Calculated properties

formula	system	theory	remark	result
gaseous FeOF	name: fluorooxoiron	PBE0-D3(BJ)//ωB97X-D3(BJ)	not checked against measurements; a ground state's spin is unsure	vertical ionization energy 11.08 eV; vertical electron affinity 2.27 eV; adiabatic electron affinity 2.31 eV
a-InGaZnO4 cooled at a rate of 270 × 10¹² K/s	Zn atom (bonded to 3 O; to 4 O without the defect; 3.05 Å from the defect) at an O vacancy holding one H (charge +1; as H on metal; the missing O was bonded to 2 In and 2 Zn; nearest metals In at 1.9 Å, In at 2.4 Å, Zn at 2.8 Å, Zn at 2.8 Å and Zn at 3.0 Å)	LAK on r²SCAN geometries	such values missed their lab check; a learned potential made the glass	quadrupole coupling C_Q of ⁶⁷Zn 55.6 MHz
m-Ni4B3	r²SCAN geometry, b < a < c setting	r²SCAN	-	mean Fermi velocity 3.02 ×10⁵ m/s
clean Ru(0001)	reaction [C2F3O2]* + HfCp(NMe2)3 → NMe2* + [C2F3O2]Hf(C5H5)(NMe2)2* (HfCp(NMe2)3 = (cyclopentadienyl)tris(dimethylamido)hafnium) at a full inhibitor layer of CF3COOH (bound by CF3COOH → C2O2F3* + ½ H2; 6.3 per nm²), A = 1.57 nm² per cell	rev-vdW-DF2//r²SCAN+rVV10	not checked against measurements; a surface atom is drawn up, over an unknown barrier; from a constrained structure, not a true saddle; its electronic state is in doubt; the adsorbed precursor is ionized, so this holds only at about one per cell	activation barrier (from the adsorbed state) 8.75 eV
CH2Cl⁺ + Cl + 2e⁻ channel in electron ionization of gaseous CH2Cl2	-	r²SCAN-D4//ωB97X-D3(BJ)	-	thermochemical threshold energy at 0 K 12.12 eV
rock-salt MgO with 4 Be for Mg in 16 formula units	one quasi-random cell, (111) film at +1% biaxial strain, space group P1, pseudocubic axes a ≤ b ≤ c, single domain at 0 K and fixed strain	LDA	the same calculation in r2SCAN+rVV10 missed its lab check; for one orientation of the dopants; r2SCAN+rVV10 misses the rise in permittivity seen in real (Be,Mg)O films	mean static permittivity 9.95; static permittivity normal to the film 9.31; static permittivity along a 9.64; static permittivity along b 10.0; static permittivity along c 10.2
the reaction cyclo[CCH2CHCHCHCH2CH2CH]* → cyclo[CCHCH2CH2CHCHCHCH]* + H* on Si-terminated IrSi(011) (axes b < a < c)	-	r²SCAN+rVV10//rev-vdW-DF2	the same calculation in rev-vdW-DF2 missed its lab check	activation barrier from the adsorbed reactant 0.58 eV
gaseous WCl4Br	name: bromotetrachlorotungsten	r²SCAN-D4//ωB97X-D3(BJ)	not checked against measurements	vertical ionization energy 8.31 eV; adiabatic ionization energy 8.25 eV; vertical electron affinity 2.87 eV; adiabatic electron affinity 3.17 eV; anion vertical detachment energy 3.31 eV